DFT results

TiAl in P4/mmm, (100) surface, L10 structure, 15.9 Å slab, relaxed in the 1×1 cell, cut between atomic planes 1.99 Å apart, with Ti and Al outermost on both sides, for the Ti atom 1.94 Å below the outermost atom by DFT (r2SCAN) (remark: r2SCAN probably overstates the clean faces' magnetism) => z − z_bulk (z along the outward surface normal) 0.03 Å, in-plane displacement from the bulk position 0.00 Å, Bader charge 0.76 e, nearest-neighbor Ti-Ti distance 2.763 Å, local magnetic moment 0.39 μ_B
ruthenium oxide (RuO2) in #136, (100) facet, rutile-type, top O atom of a 17.9 Å slab with two oxygen-terminated surfaces, cut across a 0.50 Å interlayer gap, geometry optimized in the 1×1 cell by DFT (r2SCAN) => z − z_bulk (z along the outward surface normal) 0.09 Å, in-plane displacement from the bulk position 0.27 Å, Bader charge -0.81 e, nearest O–Ru separation 1.901 Å
molybdenum telluride (MoTe2) in #194, (0001) facet, 2H polytype, 28.4 Å slab, relaxed in the 1×1 cell, cut between atomic planes 3.52 Å apart, with Te outermost on both sides, for the Mo atom 1.79 Å below the outermost atom by r²SCAN+rVV10 => z − z_bulk (z along the outward surface normal) 0.01 Å, in-plane displacement from the bulk position 0.00 Å, Bader charge 0.64 e, nearest Mo–Te separation 2.723 Å
Rh in #225, [1-12]-oriented step edge on the (110) face, stepped (7 5 -1) face without reconstruction, monolayer steps, 6.5 Å terrace width, 7-coordinate Rh atom counting bonds up to 3.20 Å by DFT-PBEsol => outward displacement from the bulk position normal to the vicinal surface -0.12 Å, average bond length change relative to bulk -2.3 %, centroid of the occupied d-projected DOS with respect to EF -2.41 eV